{"formula": "Mo3VS4Se4", "sg": "P3m1", "case": "+1% biaxial strain parallel to (0001)", "xc": "PBE+D3(BJ)", "net spin moment [μ_B/atom]": 0.07}